{"formula": "monoclinic W3S4Te2", "sg": "Cm, No. 8", "case": "2D slab, layer count 1", "xc": "HSE06+D3(BJ)", "calculated VBM–CBM gap [eV]": 2.0}